First-principles data

MoB [I41/amd] by r2SCAN with spin–orbit coupling + Boltzmann transport (remark: the same calculation in r2SCAN missed its lab check) -> phonon-limited resistivity at 673 K (along a) 32.9 μΩ cm, phonon-limited resistivity at 673 K (along c) 45.2 μΩ cm, phonon-limited resistivity at 673 K (averaged over directions) 36.2 μΩ cm